[HSE] Al in place of Ge at the interface of GaAs on Ge(110), 1.46×10¹⁴ per cm²: energy with respect to the main interfacial site when replacing Ge in the germanium interior = 0.21 eV, E(Ge site, 1st atomic layer of Ge) − E(main interface site) = 0.00 eV
[r²SCAN] Mg substituting for Ge or Si at the Ge/Si(001) heterointerface, 1.69×10¹⁴/cm²: energy at the substitutional site in the second Ge atomic layer relative to the main interface site = 0.00 eV, energy with respect to the main interfacial site when replacing Ge in the germanium interior = -0.08 eV
[r²SCAN] NiSi(010)/Si(001) junction with Ir replacing Ni at the interface, 1.69×10¹⁴/cm² (remark: an idealized interface; this method failed its lab check): energy with respect to the main interfacial site when replacing Si in the silicon interior = 2.30 eV, E(Ni site, 2nd NiSi atomic layer) − E(main interface site) = 0.00 eV, energy of the impurity replacing Ni in the third atomic layer of NiSi with respect to the main interface site = 0.34 eV, substitutional impurity energy on the nickel site in the bulk region of NiSi, referenced to the principal interface site = 0.45 eV
[HSE] N in place of Ge at the interface of GaAs on Ge(110), 1.46×10¹⁴ per cm²: energy with respect to the main interfacial site when replacing Ge in the germanium interior = 0.33 eV, E(Ge site, 1st atomic layer of Ge) − E(main interface site) = 0.00 eV
[r²SCAN] TiSi(001)/Si(111) interface with Se substituted for Si, 1.95×10¹⁴/cm² (remark: the contact is strongly strained; a lone dopant may differ; an idealized interface; this method failed its lab check): energy with respect to the main interfacial site when replacing Si in the silicon interior = 1.91 eV, solute energy relative to the main interface site (Si site, third atomic layer on the Si side) = 1.46 eV, E(Si site, 1st atomic layer of Si) − E(main interface site) = 0.47 eV, impurity energy on the Si sublattice in the first atomic plane of TiSi, referenced to the principal interfacial site = 0.00 eV, E(Si site, 2nd TiSi atomic layer) − E(main interface site) = 0.89 eV, substitutional impurity energy on the silicon site in the bulk region of TiSi, referenced to the principal interface site = 1.16 eV
[r²SCAN] Cu_i at the GaP/Si(001) heterointerface, 1.69×10¹⁴/cm²: energy difference, interstitial in the Si interior minus principal interface site = 0.00 eV, energy of an interstitial at the interface relative to the main interface site = 0.00 eV, E(Si site, 1st atomic layer of Si) − E(main interface site) = -0.04 eV, energy difference, bulk interstitial in GaP minus principal interface site = 0.74 eV
[r²SCAN] interfacial antimony impurity on silicon lattice sites, epitaxial NiSi2(111) on Si(111), type B, 1.95×10¹⁴/cm² (remark: a nearly equal site gives another shift; a lone dopant may differ; an idealized interface; this method failed its lab check): substitutional impurity energy on the silicon site in the bulk region of NiSi2, referenced to the principal interface site = 1.46 eV
[r²SCAN] F_O at the Pt(110)/β-Ga2O3(100) interface, 1.89×10¹⁴/cm² (remark: a lone dopant may differ; an idealized interface; this method failed its lab check on Si and Ge): energy cost of moving the impurity from the main interface site to a substitutional O site in the bulk of β-Ga2O3 = 1.37 eV, ΔE of the dopant on an O site, atomic layer 6 of β-Ga2O3 (main interface site = 0) = 1.17 eV, substitutional site energy on the O sublattice in the fifth atomic layer of β-Ga2O3, with the main interface site as zero = 0.64 eV, energy of the dopant on an O site in the first atomic layer of beta-Ga2O3, measured from the main interface site = 0.00 eV
[r²SCAN] Tl substituting for Ge or Si at the Ge/Si(001) heterointerface, 1.69×10¹⁴/cm²: energy at the substitutional site in the second Ge atomic layer relative to the main interface site = 0.00 eV, energy with respect to the main interfacial site when replacing Ge in the germanium interior = -0.08 eV
[HSE] Pb in place of Si at the interface of GaP on Si(001), 1.69×10¹⁴ per cm²: energy with respect to the main interfacial site when replacing Si in the silicon interior = 0.04 eV, solute energy relative to the main interface site (Si site, third atomic layer on the Si side) = 0.01 eV, E(Si site, 1st atomic layer of Si) − E(main interface site) = 0.00 eV
[HSE] C49-TiSi2(021)/Si(110) interface with interstitial Cu, 1.19×10¹⁴/cm² (remark: another sort of site lies lower; the contact is strongly strained; an idealized interface; the same calculation in r2SCAN failed its lab check): energy difference, interstitial in the Si interior minus principal interface site = 2.04 eV, energy of an interstitial at the interface relative to the main interface site = 0.00 eV, interstitial site energy inside C49-TiSi2, referenced to the main interface site = 1.80 eV
[r²SCAN] C substituting for Si at the Si(111)/SiO2 interface (graded model), 1.95×10¹⁴/cm² (remark: energies inside the oxide are probably several eV too high; an idealized interface; this method failed its lab check): energy with respect to the main interfacial site when replacing Si in the silicon interior = 0.39 eV, relative energy ΔE (Si site, Si atomic layer 6, main interface site = 0) = 0.37 eV, solute energy relative to the main interface site (Si site, third atomic layer on the Si side) = 0.01 eV, E(Si site, 1st atomic layer of Si) − E(main interface site) = 2.06 eV, energy at the substitutional site in the second Si atomic layer relative to the main interface site = 0.00 eV, substitutional impurity energy on the silicon site in the bulk region of SiO2, referenced to the principal interface site = 4.70 eV
[r²SCAN] P_Ge at the NiGe(001)/Ge(001) interface, 1.03×10¹⁴/cm² (remark: the contact is strongly strained; an idealized interface; this method failed its lab check): substitutional impurity energy on the germanium site in the bulk region of NiGe, referenced to the principal interface site = 0.26 eV
[HSE] oxygen interstitial at the NiSi(010)/Si(001) interface, 1.69×10¹⁴/cm² (remark: another sort of site lies lower; an idealized interface; the same calculation in r2SCAN failed its lab check): energy difference, interstitial in the Si interior minus principal interface site = 0.39 eV, energy of an interstitial at the interface relative to the main interface site = 0.00 eV, energy difference, bulk interstitial in NiSi minus principal interface site = 3.12 eV
[HSE] In_Si at the PtSi(001)/Si(001) interface, 0.84×10¹⁴/cm² (remark: an idealized interface; the same calculation in r2SCAN failed its lab check): energy with respect to the main interfacial site when replacing Si in the silicon interior = 1.95 eV, solute energy relative to the main interface site (Si site, third atomic layer on the Si side) = 1.40 eV, E(Si site, 2nd PtSi atomic layer) − E(main interface site) = 0.00 eV, substitutional impurity energy on the silicon site in the bulk region of PtSi, referenced to the principal interface site = 0.50 eV
[HSE] La in place of Ni at the interface of NiSi(010) on Si(001), 1.69×10¹⁴ per cm² (remark: another sort of site lies lower; a lone dopant may differ; an idealized interface; the same calculation in r2SCAN failed its lab check): E(Ni site, 2nd NiSi atomic layer) − E(main interface site) = 0.00 eV, E(Si site, 2nd NiSi atomic layer) − E(main interface site) = -0.05 eV, substitutional impurity energy on the nickel site in the bulk region of NiSi, referenced to the principal interface site = 3.25 eV
[HSE] SiO2/Si(001):Ti_Si, interface site, abrupt model, 1.69×10¹⁴/cm² (remark: another sort of site lies lower; energies inside the oxide are probably several eV too high; an idealized interface; this method failed its lab check): energy with respect to the main interfacial site when replacing Si in the silicon interior = 3.00 eV, energy difference between the Si-substitutional interface site and the main interface site (former minus latter) = 0.00 eV, substitutional impurity energy on the silicon site in the bulk region of SiO2, referenced to the principal interface site = 0.28 eV
[HSE] Te_Ge or Te_Si at the Si0.75Ge0.25/Si(001) interface, 1.69×10¹⁴/cm² (remark: the alloy is an ordered stand-in): energy with respect to the main interfacial site when replacing Si in the silicon interior = 0.05 eV, solute energy relative to the main interface site (Si site, third atomic layer on the Si side) = 0.00 eV, energy at the substitutional site in the second Si atomic layer relative to the main interface site = 0.04 eV, substitutional impurity energy on the silicon site in the bulk region of Si0.75Ge0.25, referenced to the principal interface site = 0.02 eV
[HSE] Si-site In at the interface of TiSi2(010) (C54 structure) with silicon (001), 1.35×10¹⁴/cm² (remark: the contact is strongly strained; an idealized interface; the same calculation in r2SCAN failed its lab check): energy with respect to the main interfacial site when replacing Si in the silicon interior = 1.80 eV, solute energy relative to the main interface site (Si site, third atomic layer on the Si side) = 0.63 eV, E(Si site, 1st atomic layer of Si) − E(main interface site) = 0.00 eV, ΔE(X_Si, bulk C54-TiSi2), referenced to the main interface site = 1.55 eV
[r²SCAN] substitutional Bi on Ge or Si sites at the Si/Si0.75Ge0.25(001) heterointerface, 1.66×10¹⁴/cm² (remark: the alloy is an ordered stand-in): energy at the substitutional site in the second Si atomic layer relative to the main interface site = 0.01 eV, energy with respect to the main interfacial site when replacing Si in the silicon interior = 0.03 eV
[r²SCAN] interstitial hydrogen impurity at the interface between Pt(311) and GaN(10-10), 2.02×10¹⁴/cm² (remark: the contact is strongly strained; a lone dopant may differ; an idealized interface; this method failed its lab check on Si and Ge): energy difference, bulk interstitial in GaN minus principal interface site = 3.39 eV, energy of an interstitial at the interface relative to the main interface site = 0.00 eV, energy difference, interstitial in the Pt interior minus principal interface site = 1.70 eV, energy with respect to the main interfacial site when replacing Pt in the platinum interior = 1.65 eV
[r²SCAN] V in place of Si at the interface of SiO2 on 4H-SiC(0001), 1.74×10¹⁴ per cm² (remark: energies inside the oxide are probably several eV too high; an idealized interface; this method failed its lab check): energy cost of moving the impurity from the main interface site to an Si site deep inside the 4H polytype of SiC = 0.78 eV, ΔE for Si-site substitution in atomic layer 5 of 4H-SiC, referenced to the main interface site = 0.78 eV, E(Si site, 3rd atomic layer of 4H-SiC) − E(main interface site) = 0.67 eV, E(Si site, 1st atomic layer of 4H-SiC) − E(main interface site) = 0.00 eV, energy difference between the Si-substitutional interface site and the main interface site (former minus latter) = 0.31 eV, substitutional impurity energy on the silicon site in the bulk region of SiO2, referenced to the principal interface site = 0.83 eV
[HSE] substitutional Ga on the Ge site at the GeO2/Ge(001) interface, 1.55×10¹⁴/cm² (remark: energies inside the insulator are largely the cost of charging the slab; an idealized interface; this method failed its lab check): energy with respect to the main interfacial site when replacing Ge in the germanium interior = 0.22 eV, E(Ge site, 1st atomic layer of Ge) − E(main interface site) = -0.03 eV
[HSE] Er3Si5(0001)/Si(111) interface with S substituted for Si, 1.3×10¹⁴/cm² (remark: a lone dopant may differ; an idealized interface; the same calculation in r2SCAN failed its lab check): energy with respect to the main interfacial site when replacing Si in the silicon interior = 2.16 eV, solute energy relative to the main interface site (Si site, third atomic layer on the Si side) = 1.91 eV, E(Si site, 2nd Er3Si5 atomic layer) − E(main interface site) = -0.01 eV, substitutional impurity energy on the silicon site in the bulk region of Er3Si5, referenced to the principal interface site = -0.62 eV